Calculated properties

monoclinic HfO2 in P21/c, interstitial C, in the lowest form on its migration path; HSE06 hybrid DFT (remark: a rival form or path lies close; not checked against measurements); minimum eigenvalue of the elastic dipole tensor P(q = +4), electron chemical potential at the VBM (positive for a defect that expands the host) 11.8 eV; intermediate principal value of the elastic dipole tensor (positive = expansive) for charge state +4, Fermi level at the VBM 13.7 eV; maximum eigenvalue of the elastic dipole tensor Pij for q = +4 and EF = E_VBM (positive = expansive) 27.5 eV
monoclinic ZrO2, Ge-for-Zr substitution adjacent to interstitial F, in its lowest form at each charge; DD-r2SCAN (remark: not checked against measurements); minimum eigenvalue of the elastic dipole tensor P(q = -1), electron chemical potential at the VBM (positive for a defect that expands the host) -11.0 eV; intermediate principal value of the elastic dipole tensor (positive = expansive) for charge state -1, Fermi level at the VBM -4.4 eV; maximum eigenvalue of the elastic dipole tensor Pij for q = -1 and EF = E_VBM (positive = expansive) 7.6 eV
zinc-blende SiGe, Ta-for-Si substitution, an ordered alloy, in its lowest form at each charge; r2SCAN meta-GGA (remark: not checked against measurements); minimum principal component of the elastic dipole tensor for q = 0 (positive = expansive) 3.9 eV; intermediate eigenvalue of the elastic dipole tensor in charge state 0 (positive for lattice expansion) 5.8 eV; largest eigenvalue of the defect force-dipole tensor at charge 0 (positive when the defect expands the lattice) 7.3 eV
4H-SiC in P63mc, O on C's site next to O on C's site, in its lowest form at each charge; r2SCAN meta-GGA (remark: not checked against measurements); minimum eigenvalue of the elastic dipole tensor P(q = +2), electron chemical potential at the VBM (positive for a defect that expands the host) -14.6 eV; intermediate principal value of the elastic dipole tensor (positive = expansive) for charge state +2, Fermi level at the VBM -4.7 eV; maximum eigenvalue of the elastic dipole tensor Pij for q = +2 and EF = E_VBM (positive = expansive) 25.8 eV
hafnium zirconium oxide HfZrO4 in Pc, interstitial Li, an ordered alloy, in the lowest form on its migration path; DFT (PBEsol) (remark: a rival form or path lies close; not checked against measurements); minimum eigenvalue of the elastic dipole tensor P(q = +1), electron chemical potential at the VBM (positive for a defect that expands the host) 3.0 eV; intermediate principal value of the elastic dipole tensor (positive = expansive) for charge state +1, Fermi level at the VBM 4.2 eV; maximum eigenvalue of the elastic dipole tensor Pij for q = +1 and EF = E_VBM (positive = expansive) 10.7 eV
Si2N2O in Cmc21, F-for-O substitution adjacent to the Si vacancy, in its lowest form at each charge; DD-r2SCAN (remark: the supercell may bias an open shell's anisotropy; not checked against measurements); minimum eigenvalue of the elastic dipole tensor P(q = -2), electron chemical potential at the VBM (positive for a defect that expands the host) 3.4 eV; intermediate principal value of the elastic dipole tensor (positive = expansive) for charge state -2, Fermi level at the VBM 8.3 eV; maximum eigenvalue of the elastic dipole tensor Pij for q = -2 and EF = E_VBM (positive = expansive) 12.5 eV
MgO in Fm-3m, vacancy of Mg next to interstitial H, in its lowest form at each charge; HSE06 hybrid DFT (remark: the supercell may bias an open shell's anisotropy; not checked against measurements); minimum principal component of the elastic dipole tensor for q = 0 (positive = expansive) -1.1 eV; intermediate eigenvalue of the elastic dipole tensor in charge state 0 (positive for lattice expansion) 3.8 eV; largest eigenvalue of the defect force-dipole tensor at charge 0 (positive when the defect expands the lattice) 3.8 eV
copper oxide Cu2O in Pn-3m, N-for-O substitution, in its lowest form at each charge; DD-r2SCAN (remark: the supercell may bias an open shell's anisotropy; not checked against measurements); minimum eigenvalue of the elastic dipole tensor P(q = +1), electron chemical potential at the VBM (positive for a defect that expands the host) -2.0 eV; intermediate principal value of the elastic dipole tensor (positive = expansive) for charge state +1, Fermi level at the VBM -1.8 eV; maximum eigenvalue of the elastic dipole tensor Pij for q = +1 and EF = E_VBM (positive = expansive) 0.4 eV
wurtzite AlN in P63mc, B-for-Al substitution adjacent to the Al vacancy, in its lowest form at each charge; DD-r2SCAN (remark: not checked against measurements); minimum eigenvalue of the elastic dipole tensor P(q = -3), electron chemical potential at the VBM (positive for a defect that expands the host) -27.6 eV; intermediate principal value of the elastic dipole tensor (positive = expansive) for charge state -3, Fermi level at the VBM 7.0 eV; maximum eigenvalue of the elastic dipole tensor Pij for q = -3 and EF = E_VBM (positive = expansive) 13.5 eV
diamond cubic Si, substitutional Ge impurity adjacent to a vacancy, in its lowest form at each charge; HSE06 hybrid DFT; minimum eigenvalue of the elastic dipole tensor P(q = +1), electron chemical potential at the VBM (positive for a defect that expands the host) -11.3 eV; intermediate principal value of the elastic dipole tensor (positive = expansive) for charge state +1, Fermi level at the VBM -4.5 eV; maximum eigenvalue of the elastic dipole tensor Pij for q = +1 and EF = E_VBM (positive = expansive) 1.7 eV
cubic In2O3, Al-for-In substitution adjacent to a N-for-O substitution, in its lowest form at each charge; r2SCAN meta-GGA (remark: the supercell may bias an open shell's anisotropy; not checked against measurements); minimum eigenvalue of the elastic dipole tensor P(q = +2), electron chemical potential at the VBM (positive for a defect that expands the host) -7.3 eV; intermediate principal value of the elastic dipole tensor (positive = expansive) for charge state +2, Fermi level at the VBM -3.2 eV; maximum eigenvalue of the elastic dipole tensor Pij for q = +2 and EF = E_VBM (positive = expansive) 5.0 eV
diamond-cubic Ge, substitutional N impurity adjacent to interstitial F, in its lowest form at each charge; HSE06 hybrid DFT; minimum principal component of the elastic dipole tensor for q = 0 (positive = expansive) -12.5 eV; intermediate eigenvalue of the elastic dipole tensor in charge state 0 (positive for lattice expansion) -11.2 eV; largest eigenvalue of the defect force-dipole tensor at charge 0 (positive when the defect expands the lattice) 13.2 eV